{"compound": "monoclinic HfO2", "system": "C-C pair (C(O)–C(O)), charge +1, spin 1/2, on the O site with 3 Hf at a mean 2.08 Å and the O site with 3 Hf at a mean 2.08 Å, about C1 symmetry, nucleus: Hf with 6 O at 2.04 to 2.25 Å and 1 C at 2.33 Å, 3.25 Å from the atom with the most spin", "method": "HSE06", "remark": "hardly checked against measurements for such a metal; the orbital term is left out, and may be large; the isotropic part lacks core polarization", "principal ¹⁷⁷Hf hyperfine value (smallest in size) [MHz]": 52.2, "principal ¹⁷⁷Hf hyperfine value (middle in size) [MHz]": 53.0, "principal ¹⁷⁷Hf hyperfine value (largest in size) [MHz]": 66.3}